(CH3)3CNH2(ads) → CH3C(CH2)(CH3)NH2(ads) + H(ads) on Mo(110) at a (CH3)3CN precoverage of 2.9 nm⁻², 1.75 nm² cell by RPBE//rev-vdW-DF2 -> energy of the transition state relative to the gas-phase reactant 2.62 eV